Computed values

With r²SCAN+SOC, we obtain for the (010) surface plane of Ru$_5$Pt$_2$ (space group Immm, no. 71) (9.5 Å thick layer) (remark: doubtful: it includes the strain energy of another functional's geometry) a surface energy per unit area of 2.91 J/m^2.

With WC, we obtain for a Cd substitutional on Pd (site 4 of 4) in Pt$_2$Pd$_9$Cu (space group P4/mmm, no. 123) (11.1% Cd substitution) a D(E) averaged from about 0.4 eV below to about 0.4 eV above E$_F$ of 1.277 states/eV per atom.

With SOGGA11, we obtain for a Cd substitutional on Cu in Rb$_2$Cu$_2$TiS$_4$ (space group P4$_2$/mcm, no. 132) (substitution level 1/8) (remark: doubtful: the moment doesn't fit the electron count, so bands are partly filled on this k-mesh) a total spin magnetic moment of the cell of 0.896 μB and a largest local magnetic moment (spin contribution) of 0.292 μB.

With SG4, we obtain for a Sb substitutional on Ge in MgPt$_7$Ge$_2$Bi$_2$ (space group Fmmm, no. 69) (substitution level 1/4) (remark: doubtful: it includes the strain energy of another functional's geometry) a substitutional energy of -0.07 eV.

Calculations on the (100) surface of BaLaNiRuO6 (space group I-4) (11.1 Å film) with r2SCAN yield an E$_{vac}$ − E$_{VBM}$ of 5.35 eV.

Calculations on a S substitutional on O in HfZr$_3$O (space group R$\bar{3}$m, no. 166) (substitution level 1/7) with SevenNet-l3i5 (machine-learned potential) yield a substitutional energy of 3.28 eV.

Calculations on the (11$\bar{2}$0) surface plane of HfTeH$_2$ (space group R3m, no. 160) (7.1 Å thick layer) with PBEsol yield a surface energy per unit area of 0.80 J/m^2.

With PBEsol+SOC, we obtain for CuNb$_2$O$_6$ (space group P$\bar{1}$, no. 2) (remark: not the ground state) a largest local magnetic moment (spin contribution) of 0.591 μB and a maximum absolute local orbital moment of 0.045 μB.

With optPBE-vdW, we obtain for the (11$\bar{2}$0) surface plane of LaCoPoO$_6$ (space group P312, no. 149) (5.2 Å thick layer) (remark: doubtful: it includes the strain energy of another functional's geometry) a surface energy per unit area of 0.77 J/m^2.

With HSE06, we obtain for the (100) surface of RbHS (space group Cmcm) (7.3 Å film) an electron affinity χ of 1.10 eV.

Calculations on the (010) surface plane of Ga$_2$AlPAs$_2$ (space group Imm2, no. 44) (11.9 Å thick layer) with LDA yield an E$_{vac}$ − E$_{VBM}$ of 5.35 eV.

Calculations on a Te substitutional on P (9-fold site) in MgCo$_6$P$_4$ (space group P$\bar{6}$m2, no. 187) (substitution level 1/12) with PBEsol yield a substitutional energy of 3.63 eV.

With r2SCAN, we obtain for a neutral Ge vacancy in Mo2Ru3Si3Ge2 (space group P2/m) (30-atom cell, from the pure elements) a formation enthalpy of 0.66 eV.

With revTPSS, we obtain for NbCoGe (space group F-43m) (remark: doubtful) a harmonic mean of the directional hole effective masses of 0.595 m0.

With HSE06, we obtain for Ti$_4$BiN$_2$S (space group P$\bar{6}$m2, no. 187) a calculated energy band gap of 0.00 eV.

Calculations on the (100) surface plane of HfAu$_5$ (space group Cmmm, no. 65) (13.0 Å thick layer) with TASK (remark: doubtful) yield a D(E) averaged from about 0.2 eV below to about 0.2 eV above E$_F$ of 0.376 states/eV per atom.